Computed values

transition-state theory on r2SCAN+rVV10 gives a lone F atom on a substrate-free pristine SiO2 bilayer with a hexagonal lattice (remark: not checked against measurements; a lower path may be missing; probably too high, as another way lies lower; the top is that of leaving the landing site, not of the opening itself; rough, by a factor of ten or more; no tunnelling) a log₁₀ of the TST pre-exponential factor in s⁻¹ for through-sheet crossing from the landing site, 25 °C of 12.9 and a log₁₀ of the TST pre-exponential factor in s⁻¹ for through-sheet crossing from the landing site, 400 °C of 12.8.